First-principles data

Formula  Method  Remark  Log10 of an upper bound on the rate constant in cm³ molecule⁻¹ s⁻¹ (100 °C, high-pressure limit)  Log10 of an upper bound on the rate constant in cm³ molecule⁻¹ s⁻¹ (200 °C, high-pressure limit)  Log10 of an upper bound on the rate constant in cm³ molecule⁻¹ s⁻¹ (300 °C, high-pressure limit)  Log10 of an upper bound on the rate constant in cm³ molecule⁻¹ s⁻¹ (400 °C, high-pressure limit)
gas-phase abstraction SiH(N(CH3)2)3 + Br → Si(N(CH3)2)3 + HBr  collision-limit rate theory on r2SCAN-D4//ωB97X-D3(BJ)  no saddle was found, and the real rate may be far lower  -9.5  -9.5  -9.4  -9.4
homogeneous gas reaction in which HfH₃I and SiH₄ swap ligands to yield HfH₄ and SiH₃I  collision-limit rate theory on r2SCAN-D4//ωB97X-D3(BJ)  not checked against measurements; no saddle was found, and the real rate may be far lower  -28.1  -24.1  -21.6  -19.7
gas-phase reaction between TiCl₄ and GeH₃ yielding TiCl₃ and GeH₃Cl by abstraction  collision-limit rate theory on PW6B95-D3(BJ)//ωB97X-D3(BJ)  not checked against measurements; no saddle was found, and the real rate may be far lower  -9.5  -9.5  -9.4  -9.4
gas-phase SnCl₂ + (CH₃)₃CNH₂ ⟶ Sn((CH₃)₃CNH)Cl + HCl  collision-limit rate theory on CCSD(T)//ωB97X-D3(BJ)  the same calculation in ωB97M-V missed its lab check on rates; no saddle was found, and the real rate may be far lower  -19.7  -17.9  -16.7  -15.8